First-principles data

Within r2SCAN molecular dynamics, the recoil ejection of SiHO from the surface of Si0.5Ge0.5(100)-(2 × 1) with singly H-capped dimer atoms and 1.6 × 10¹⁴ cm⁻² of added O (outward-normal kick to the whole SiHO group incl. shared ligands, 2 Si-Ge and 1 O-Si bonds to the surface, Si 1.36 Å below the highest atom, 1.22 nm² cell, 0 K, one trajectory, 10.34 eV recoil) is found to have an upward displacement of the SiHO after 93.61 fs of 3.50 angstrom and an upward displacement of the SiHO after 115.81 fs of 4.01 angstrom.